1. amorphous In2O3, O atom (of a hydroxyl; neighbours In at 2.35 Å (which has 7 O), In at 2.43 Å (5 O), In at 2.46 Å (5 O); H at 0.969 Å; 0.97 Å from the defect) at interstitial H (charge -1; as a hydroxyl; nearest metals In at 2.6 Å, In at 2.7 Å, In at 2.8 Å, In at 2.8 Å and In at 2.9 Å): LAK ΔSCF on r2SCAN geometries (remark: a learned potential made the glass; metals trap two of the electrons, and in HSE06 such forms are almost never as stable as charge +1; includes a lasting rearrangement of the glass; without the cell's charged background, about 0.2 eV higher per unit of positive charge) ΔBE(O 1s) relative to the O mean in the defect-free film 1.19 eV
2. amorphous In-Ga-Zn oxide (In:Ga:Zn = 3:2:1), O atom (of a hydroxyl; neighbours Zn at 2.04 Å (which has 5 O), Zn at 2.15 Å (3 O), In at 2.51 Å (6 O); H at 0.993 Å; 0.99 Å from the defect) at interstitial H (charge -1; as a hydroxyl; nearest metals Zn at 2.2 Å, Zn at 2.4 Å, Zn at 2.5 Å, In at 3.0 Å and In at 3.1 Å): LAK ΔSCF on r2SCAN geometries (remark: a learned potential made the glass; the structure isn't a minimum in HSE06; it may ionize in a larger cell; metals trap two of the electrons, and in HSE06 such forms are almost never as stable as charge +1; without the cell's charged background, about 0.2 eV higher per unit of positive charge) ΔBE(O 1s) relative to the O mean in the defect-free film 0.60 eV
3. periclase (MgO), Na_Mg-H_i pair, charge 0, atom: O with 1 H at 0.97 Å, 5 Mg at 2.09 to 2.29 Å and 1 Na at 2.35 Å, 1.0 Å from the defect: r2SCAN ΔSCF (remark: such values missed their lab check) ΔBE(O 1s) vs. defect-free bulk 2.79 eV, initial-state component of the oxygen 1s XPS chemical shift, referenced to the defect-free host 2.35 eV, final-state term of the O 1s CLS (referenced to the defect-free bulk) 0.44 eV
4. amorphous In-Zn mixed oxide with a molar In-to-Zn ratio of 1:3, O atom (neighbours Zn at 1.90 Å (which has 4 O), Zn at 1.98 Å (4 O), Zn at 2.04 Å (4 O), Zn at 2.05 Å (5 O)), quenched sample no. 5, free of defects: HSE06 ΔSCF on r2SCAN geometries (remark: not checked against measurements; a learned potential made the glass) ΔBE(O 1s) relative to the O mean in the defect-free film -0.26 eV
5. amorphous In-Zn mixed oxide with a molar In-to-Zn ratio of 1:1, O atom (of a hydroxyl; neighbours Zn at 2.01 Å (which has 4 O), Zn at 2.07 Å (5 O), In at 2.48 Å (5 O); H at 0.978 Å; 0.98 Å from the defect) at interstitial H (charge -1; as a hydroxyl; nearest metals Zn at 2.4 Å, Zn at 2.5 Å, Zn at 2.8 Å, Zn at 2.8 Å and Zn at 2.8 Å): HSE06 ΔSCF on r2SCAN geometries (remark: a learned potential made the glass; it may ionize in a larger cell; metals trap two of the electrons, and in HSE06 such forms are almost never as stable as charge +1; without the cell's charged background, about 0.2 eV higher per unit of positive charge) ΔBE(O 1s) relative to the O mean in the defect-free film 1.01 eV
6. amorphous Al2O3 on an amorphous In3GaZn2O8 substrate, O atom (bonded to 1 H at 1.01 Å, 1 Zn at 2.02 Å and 2 In at 2.12 to 2.41 Å; bonded to the added H; 6.6 Å into the amorphous In3GaZn2O8 from the other interface) at Sn on In's site with added H (charge +2; 7.1 Å into the amorphous In3GaZn2O8 from the interface) in a stack: PBEsol ΔSCF on HSE06 geometries (remark: atoms' shifts narrowly missed their lab check; one small model of the interface) O 1s core-electron binding energy shift (ΔCEBE), zeroed at the interior average of the amorphous In3GaZn2O8 film without the defect 1.72 eV, initial-state (IS) core-level shift ΔEIS of O 1s, with the mean binding energy inside the defect-free amorphous In3GaZn2O8 taken as zero 1.19 eV, total minus initial-state O 1s BE shift, both measured from the mean line inside the amorphous In3GaZn2O8 with the defect absent 0.53 eV
7. amorphous In-Zn mixed oxide with a molar In-to-Zn ratio of 5:1, O atom (of a hydroxyl; neighbours Zn at 2.02 Å (which has 4 O), In at 2.18 Å (6 O), In at 2.37 Å (6 O); H at 0.992 Å; 0.99 Å from the defect) at interstitial H (charge +1; as a hydroxyl; nearest metals Zn at 2.4 Å, In at 2.6 Å, In at 2.7 Å, In at 3.0 Å and In at 3.1 Å): LAK ΔSCF on r2SCAN geometries (remark: a learned potential made the glass; without the cell's charged background, about 0.2 eV higher per unit of positive charge) ΔBE(O 1s) relative to the O mean in the defect-free film 1.57 eV
8. (110)Ge/GeO2 structure, O atom (bonded to 2 Ge at 1.73 to 1.79 Å with an angle of 134°; 3.4 Å from the defect's centre; 0.6 Å into the amorphous GeO2 from the interface) at a Ge dangling bond (backed by three Ge) (charge -1; 0.5 Å into the Ge from the interface) in a stack: r2SCAN ΔSCF on HSE06 geometries (remark: atoms' shifts narrowly missed their lab check; one small model of the interface) O 1s BE shift vs. the same atom without the defect -0.41 eV
9. Si(100)-(2×1), with one Cl on each dimer atom, O atom (in CH2O; bonded to C, and to Si of the surface) of reacted HCHO (inserted into a surface Si-Si bond), coverage 0.85 per nm²: HSE06 ΔSCF on r2SCAN+rVV10 geometries (remark: not checked against measurements; other products may be lower) chemical shift ΔEb of the oxygen 1s binding energy relative to oxygen bonded to carbon in HCHO vapour -2.08 eV
10. silanol-terminated SiO2 (α-cristobalite, (101) face) with 4.9 single ≡Si–OH sites per nm², O atom (in C8H21HfN2O2; bonded to H and C; accepting 2 H bonds from O, donating an H bond to O) of the adsorbed product of the step O-Hf(NEtMe)3* + glycol → O-Hf(NEtMe)2(OCH2CH2OH)* + HNEtMe (earlier: Hf(NEtMe)4 binds at O-H and loses NEtMe as HNEtMe), θ = 0.61 nm⁻²: r2SCAN ΔSCF on r2SCAN+rVV10 geometries (remark: not checked against measurements; the product may have lower forms) core-level O 1s binding-energy shift (relative to O bonded to H and C in gaseous glycol, a mean over 2 such atoms) 0.20 eV, initial-state part of the O 1s shift (relative to O bonded to H and C in gaseous glycol, a mean over 2 such atoms) 1.59 eV, final-state (screening) part of the O 1s shift (relative to O bonded to H and C in gaseous glycol, a mean over 2 such atoms) -1.39 eV
11. amorphous In-Ga mixed oxide with a molar In-to-Ga ratio of 3:1, O atom (neighbours In at 2.14 Å (which has 5 O), In at 2.21 Å (5 O), In at 2.27 Å (5 O), In at 2.31 Å (6 O)), quenched sample no. 6, free of defects: LAK ΔSCF on r2SCAN geometries (remark: not checked against measurements; a learned potential made the glass) ΔBE(O 1s) relative to the O mean in the defect-free film -0.12 eV
12. amorphous Al2O3 on an amorphous InGaZnO4 substrate, O atom (bonded to 1 Al at 1.76 Å, 1 Ga at 1.81 Å and 1 Zn at 2.04 Å; 4.7 Å from the defect's centre; 0.1 Å into the amorphous InGaZnO4 from the interface) at an O vacancy (charge 0; 0.2 Å into the amorphous InGaZnO4 from the interface) in a stack: HSE06 ΔSCF (remark: atoms' shifts narrowly missed their lab check; one small model of the interface) O 1s core-electron binding energy shift (ΔCEBE), zeroed at the interior average of the amorphous InGaZnO4 film without the defect 0.39 eV
13. (001)Si/SiO2 structure, O atom (bonded to 1 Si at 1.59 Å and 1 Sb at 1.92 Å with an angle of 170°; bonded to the added Sb; 3.8 Å into the amorphous SiO2 from the interface) at a Si dangling bond (backed by three O) with Sb in place of the Si (charge 0; 3.0 Å into the amorphous SiO2 from the interface) in a stack: HSE06 ΔSCF (remark: atoms' shifts narrowly missed their lab check; one small model of the interface) O 1s core-electron binding energy shift (ΔCEBE), zeroed at the interior average of the amorphous SiO2 film without the defect -1.09 eV
14. clean hexagonal La2O3(0001), O atom (in CHO2; bonded to C, and to 2 La of the surface) of reacted HCOOH (split into CHO2 (on La) and H (on O)), θ = 0.83 nm⁻²: PBEsol ΔSCF on r2SCAN+rVV10 geometries (remark: its lab check passed, but had no case like this; the substrate's O line converged slowly; other products may be lower; a little less sure, as it converged slowly) O 1s chemical shift referenced to the substrate's own O 1s line 2.95 eV
15. amorphous In-Ga-Zn oxide (In:Ga:Zn = 2:3:1), O atom (neighbours Ga at 1.80 Å (which has 4 O), Ga at 1.85 Å (4 O), In at 2.28 Å (5 O); 3.38 Å from the defect) at an O vacancy (charge +2; the missing O was bonded to 1 In and 2 Ga; nearest metals Ga at 2.4 Å, In at 2.5 Å, Ga at 3.4 Å, In at 3.4 Å and Ga at 3.4 Å): HSE06 ΔSCF on r2SCAN geometries (remark: not checked against measurements; a learned potential made the glass; includes a lasting rearrangement of the glass; without the cell's charged background, about 0.2 eV higher per unit of positive charge) ΔBE(O 1s) relative to the O mean in the defect-free film -0.14 eV
16. monoclinic ZrO2 (P21/c), La on Zr's site next to interstitial F, charge -2, atom: O with 3 Zr at 2.01 to 2.89 Å, 1 La at 2.37 Å, 1 F at 2.40 Å and 1 O at 2.41 Å, 2.4 Å from the defect: PBEsol ΔSCF on r2SCAN geometries (remark: such values missed their lab check) O 1s core-level shift relative to the same site in the perfect crystal -0.91 eV, O 1s core-level binding energy shift relative to the average over O sites in the perfect crystal -1.13 eV